MoNi2Au in P4/mmm
functional: r2SCAN
intensity reflection coefficient at 450 nm: 61 %
intensity reflection coefficient at 550 nm: 63 %
intensity reflection coefficient at 633 nm: 61 %
intensity reflection coefficient at 650 nm: 61 %

GaBi in Fmmm, no. 69
functional: r2SCAN+rVV10
intensity reflection coefficient at 450 nm: 78 %
intensity reflection coefficient at 550 nm: 82 %
intensity reflection coefficient at 633 nm: 81 %
intensity reflection coefficient at 650 nm: 80 %

CrFe2Zn in Cmmm, no. 65
functional: r2SCAN
intensity reflection coefficient at 450 nm: 56 %
intensity reflection coefficient at 550 nm: 57 %
intensity reflection coefficient at 633 nm: 55 %
intensity reflection coefficient at 650 nm: 55 %

Pd3PtCu2 in Cmmm, no. 65
functional: r2SCAN
intensity reflection coefficient at 450 nm: 61 %
intensity reflection coefficient at 550 nm: 69 %
intensity reflection coefficient at 633 nm: 72 %
intensity reflection coefficient at 650 nm: 72 %

MnNiRuZn in P4mm, no. 99
functional: r2SCAN
intensity reflection coefficient at 450 nm: 53 %
intensity reflection coefficient at 550 nm: 59 %
intensity reflection coefficient at 633 nm: 60 %
intensity reflection coefficient at 650 nm: 61 %

Nb3PdC in Cmcm, no. 63
functional: r2SCAN
intensity reflection coefficient at 450 nm: 51 %
intensity reflection coefficient at 550 nm: 58 %
intensity reflection coefficient at 633 nm: 58 %
intensity reflection coefficient at 650 nm: 58 %

Ca2Au6Ga in P-3m1, no. 164
functional: r2SCAN
intensity reflection coefficient at 450 nm: 67 %
intensity reflection coefficient at 550 nm: 72 %
intensity reflection coefficient at 633 nm: 76 %
intensity reflection coefficient at 650 nm: 76 %

Zr6Sn2C in Fm-3m, no. 225
functional: r2SCAN
intensity reflection coefficient at 450 nm: 47 %
intensity reflection coefficient at 550 nm: 49 %
intensity reflection coefficient at 633 nm: 48 %
intensity reflection coefficient at 650 nm: 47 %

Sc2Ni6C in P4/mmm, no. 123
functional: r2SCAN
intensity reflection coefficient at 450 nm: 46 %
intensity reflection coefficient at 550 nm: 54 %
intensity reflection coefficient at 633 nm: 59 %
intensity reflection coefficient at 650 nm: 60 %

SrPdAuSn2 in P4/nmm, no. 129
functional: r2SCAN
intensity reflection coefficient at 450 nm: 53 %
intensity reflection coefficient at 550 nm: 66 %
intensity reflection coefficient at 633 nm: 68 %
intensity reflection coefficient at 650 nm: 68 %

Ba2Ir3PdSn4 in P-4m2
functional: r2SCAN
intensity reflection coefficient at 450 nm: 42 %
intensity reflection coefficient at 550 nm: 52 %
intensity reflection coefficient at 633 nm: 55 %
intensity reflection coefficient at 650 nm: 56 %

Mg4PdGa2 in Cmmm
functional: r2SCAN
intensity reflection coefficient at 450 nm: 66 %
intensity reflection coefficient at 550 nm: 64 %
intensity reflection coefficient at 633 nm: 69 %
intensity reflection coefficient at 650 nm: 69 %

LiEu3O4 in Pnma, no. 62
functional: r2SCAN
intensity reflection coefficient at 450 nm: 13 %
intensity reflection coefficient at 550 nm: 11 %
intensity reflection coefficient at 633 nm: 15 %
intensity reflection coefficient at 650 nm: 15 %

MgPtZn3 in Cmcm, no. 63
functional: r2SCAN
intensity reflection coefficient at 450 nm: 63 %
intensity reflection coefficient at 550 nm: 71 %
intensity reflection coefficient at 633 nm: 71 %
intensity reflection coefficient at 650 nm: 72 %

TmRuGa3 in Pm-3m, no. 221
functional: r2SCAN
intensity reflection coefficient at 450 nm: 50 %
intensity reflection coefficient at 550 nm: 54 %
intensity reflection coefficient at 633 nm: 57 %
intensity reflection coefficient at 650 nm: 57 %

Dy3Ag4Sn4 in Immm, no. 71
functional: r2SCAN
intensity reflection coefficient at 450 nm: 50 %
intensity reflection coefficient at 550 nm: 48 %
intensity reflection coefficient at 633 nm: 48 %
intensity reflection coefficient at 650 nm: 49 %

Ir2ZnSi in Fm-3m
functional: r2SCAN
intensity reflection coefficient at 450 nm: 43 %
intensity reflection coefficient at 550 nm: 46 %
intensity reflection coefficient at 633 nm: 48 %
intensity reflection coefficient at 650 nm: 48 %

TiMoRe in Cmcm, no. 63
functional: r2SCAN
intensity reflection coefficient at 450 nm: 55 %
intensity reflection coefficient at 550 nm: 56 %
intensity reflection coefficient at 633 nm: 59 %
intensity reflection coefficient at 650 nm: 59 %

BaNiZn2 in Cmcm, no. 63
functional: r2SCAN
intensity reflection coefficient at 450 nm: 50 %
intensity reflection coefficient at 550 nm: 56 %
intensity reflection coefficient at 633 nm: 59 %
intensity reflection coefficient at 650 nm: 60 %

Pt2InSb in P-6m2, no. 187
functional: r2SCAN
intensity reflection coefficient at 450 nm: 54 %
intensity reflection coefficient at 550 nm: 54 %
intensity reflection coefficient at 633 nm: 57 %
intensity reflection coefficient at 650 nm: 57 %

YZnSn in P63/mmc, no. 194
functional: r2SCAN
intensity reflection coefficient at 450 nm: 52 %
intensity reflection coefficient at 550 nm: 51 %
intensity reflection coefficient at 633 nm: 58 %
intensity reflection coefficient at 650 nm: 58 %

Sr2Cu4GeSi3 in P-4m2, no. 115
functional: r2SCAN
intensity reflection coefficient at 450 nm: 28 %
intensity reflection coefficient at 550 nm: 52 %
intensity reflection coefficient at 633 nm: 65 %
intensity reflection coefficient at 650 nm: 66 %

Sc3P2Te in P63/mmc, no. 194
functional: r2SCAN
intensity reflection coefficient at 450 nm: 38 %
intensity reflection coefficient at 550 nm: 35 %
intensity reflection coefficient at 633 nm: 31 %
intensity reflection coefficient at 650 nm: 32 %

LaY2Pt2AgIn3 in Amm2
functional: r2SCAN
intensity reflection coefficient at 450 nm: 51 %
intensity reflection coefficient at 550 nm: 50 %
intensity reflection coefficient at 633 nm: 55 %
intensity reflection coefficient at 650 nm: 57 %

Mg2PdGa8 in P4/mmm
functional: r2SCAN
intensity reflection coefficient at 450 nm: 80 %
intensity reflection coefficient at 550 nm: 82 %
intensity reflection coefficient at 633 nm: 81 %
intensity reflection coefficient at 650 nm: 81 %

Li4Y3ThS8 in R-3m
functional: r2SCAN
intensity reflection coefficient at 450 nm: 18 %
intensity reflection coefficient at 550 nm: 15 %
intensity reflection coefficient at 633 nm: 11 %
intensity reflection coefficient at 650 nm: 11 %

ScIr3B in Pm-3m
functional: r2SCAN
intensity reflection coefficient at 450 nm: 54 %
intensity reflection coefficient at 550 nm: 47 %
intensity reflection coefficient at 633 nm: 41 %
intensity reflection coefficient at 650 nm: 40 %

Ba5Ga2Al3Sn in P-6m2
functional: r2SCAN
intensity reflection coefficient at 450 nm: 46 %
intensity reflection coefficient at 550 nm: 51 %
intensity reflection coefficient at 633 nm: 51 %
intensity reflection coefficient at 650 nm: 52 %

YSc2P3 in P-3m1, no. 164
functional: r2SCAN
intensity reflection coefficient at 450 nm: 38 %
intensity reflection coefficient at 550 nm: 39 %
intensity reflection coefficient at 633 nm: 40 %
intensity reflection coefficient at 650 nm: 40 %

Sc3Zr4TaN8 in R-3m, no. 166
functional: r2SCAN
intensity reflection coefficient at 450 nm: 19 %
intensity reflection coefficient at 550 nm: 86 %
intensity reflection coefficient at 633 nm: 91 %
intensity reflection coefficient at 650 nm: 92 %

Ti2Pd2Pt in Cmcm, no. 63
functional: r2SCAN
intensity reflection coefficient at 450 nm: 50 %
intensity reflection coefficient at 550 nm: 50 %
intensity reflection coefficient at 633 nm: 48 %
intensity reflection coefficient at 650 nm: 48 %

ThReI in R-3m
functional: r2SCAN+rVV10
intensity reflection coefficient at 450 nm: 31 %
intensity reflection coefficient at 550 nm: 38 %
intensity reflection coefficient at 633 nm: 38 %
intensity reflection coefficient at 650 nm: 37 %